{"formula": "YbSbO₄", "sg": "P2/c, No. 13", "xc": "DFT (r2SCAN)", "mass density [g cm⁻³]": 7.96, "decomposition energy (negative if stable) [meV atom⁻¹]": 26, "cohesive energy [eV per atom]": 5.07}
{"formula": "RaSiI₆", "sg": "C2/c, No. 15", "xc": "r2SCAN+rVV10", "mass density [g cm⁻³]": 5.64, "decomposition energy (negative if stable) [meV atom⁻¹]": 162, "cohesive energy [eV per atom]": 2.76}